Formula, Symmetry, Theory, Remark, Enthalpy of formation [eV per atom]
C2MoTaW, R3m, DFT (LDA), doubtful: it includes the strain energy of another functional's geometry, -0.18